According to PET-MAD-S 1.6 (machine-learned potential), InSe<sub>4</sub>Sn<sub>2</sub> (I-42d) has a lowest ω<sub>opt</sub>(Γ) (< 0 if imaginary) of 31.47 cm⁻¹.

At the PET-OMat-S (machine-learned potential) level, Pt3Au2Cu4 (C2/m) shows a lowest ω<sub>opt</sub>(Γ) (< 0 if imaginary) of 57.25 cm⁻¹.

At the PET-OMAD-S (machine-learned potential) level, Nb<sub>2</sub>O<sub>8</sub>TiW (Cmmm) shows a lowest ω<sub>opt</sub>(Γ) (< 0 if imaginary) of 74.92 cm⁻¹.

According to PBEsol, Al<sub>2</sub>AsGaSb<sub>2</sub> (I-4m2) has a lowest ω<sub>opt</sub>(Γ) (< 0 if imaginary) of 54.74 cm⁻¹.

According to PBEsol, Nb2CSb (R-3m) has a lowest ω<sub>opt</sub>(Γ) (< 0 if imaginary) of 91.87 cm⁻¹.

At the MACE-MPA-0 (machine-learned potential) level, Co<sub>5</sub>FeNi<sub>2</sub> (I4/mmm) shows a lowest ω<sub>opt</sub>(Γ) (< 0 if imaginary) of 133.4 cm⁻¹.

At the rVV10 level, AgBrCl (Cm) shows a lowest ω<sub>opt</sub>(Γ) (< 0 if imaginary) of 69.96 cm⁻¹.

According to PBEsol, FeGaRhZr (F-43m) has a lowest ω<sub>opt</sub>(Γ) (< 0 if imaginary) of 192.6 cm⁻¹.

According to MACE-MPA-0 (machine-learned potential), Al<sub>6</sub>NiZn<sub>2</sub> (P-62m) has a lowest ω<sub>opt</sub>(Γ) (< 0 if imaginary) of 86.25 cm⁻¹.

At the PBEsol level, AgSc<sub>4</sub>Zr (P4/mmm) shows a lowest ω<sub>opt</sub>(Γ) (< 0 if imaginary) of 63.26 cm⁻¹.

At the MACE-MPA-0 (machine-learned potential) level, CN<sub>2</sub>VZr<sub>2</sub> (Imm2) shows a lowest ω<sub>opt</sub>(Γ) (< 0 if imaginary) of 94.11 cm⁻¹.

According to PBEsol, Sc3NiZn2 (P4/mmm) has a lowest ω<sub>opt</sub>(Γ) (< 0 if imaginary) of 99.01 cm⁻¹.

According to PBEsol, AgAu<sub>5</sub>Zn<sub>4</sub> (P4/mmm) has a lowest ω<sub>opt</sub>(Γ) (< 0 if imaginary) of 36.62 cm⁻¹.

At the EAM (force field) level, MoTa<sub>5</sub> (Cmmm) shows a lowest ω<sub>opt</sub>(Γ) (< 0 if imaginary) of 69.76 cm⁻¹.

At the PET-OMAD-S+D3(BJ) (machine-learned potential) level, InAl2B2As5 (R3m) shows a lowest ω<sub>opt</sub>(Γ) (< 0 if imaginary) of 35.32 cm⁻¹.

At the PBEsol level, CrHf<sub>2</sub>N<sub>3</sub> (I4/mmm) shows a lowest ω<sub>opt</sub>(Γ) (< 0 if imaginary) of 112.5 cm⁻¹.